DFT results

tetragonal Co2Zr2Y [I4/mmm] by r2SCAN → electronic DOS at the Fermi energy 0.55 per eV per atom
La2O [P4/mmm] by r2SCAN → electronic DOS at the Fermi energy 0.99 per eV per atom
monoclinic CoFe [P21/m] by r2SCAN → electronic DOS at the Fermi energy 0.45 per eV per atom
monoclinic Al3Zn4 [C2/m] by r2SCAN → electronic DOS at the Fermi energy 0.30 per eV per atom
monoclinic Sn2Au5Ag5 [C2/m] by r2SCAN → electronic DOS at the Fermi energy 0.29 per eV per atom
orthorhombic InAu5Mg6 [Immm] by r2SCAN → electronic DOS at the Fermi energy 0.29 per eV per atom
orthorhombic AlMo5Nb6 [Immm] by r2SCAN → electronic DOS at the Fermi energy 0.57 per eV per atom
monoclinic AuRhLa3O [P21/m] by r2SCAN → electronic DOS at the Fermi energy 0.55 per eV per atom
SrYPt2 [P4/mmm] by r2SCAN → electronic DOS at the Fermi energy 0.45 per eV per atom
tetragonal CdK5F8 [I-4] by r2SCAN → electronic DOS at the Fermi energy 0.77 per eV per atom
rhombohedral IrRu2Ba3O9 [R-3m] by r2SCAN → electronic DOS at the Fermi energy 0.19 per eV per atom
orthorhombic AgPdMg3 [Cmcm] by r2SCAN → electronic DOS at the Fermi energy 0.31 per eV per atom
RhRuTe6 [P-1] by r²SCAN+rVV10 → electronic DOS at the Fermi energy 0.47 per eV per atom
rhombohedral Au12Cu6Mn [R-3] by r2SCAN → electronic DOS at the Fermi energy 0.26 per eV per atom
Y3Co8Ga [R3m] by r2SCAN → electronic DOS at the Fermi energy 0.92 per eV per atom
monoclinic Al4Mn3 [C2/m] by r2SCAN → electronic DOS at the Fermi energy 0.53 per eV per atom